Calculated properties

LDA gives fcc Pd a direction-averaged ω_p of 7.398 eV and a direction-averaged ρλ of 4.126 10⁻¹⁶ Ω m². As measured, it has a plasma energy of 6.5 eV (crystalline, Drude range up to 0.16 eV, damping 0.16 eV, optical).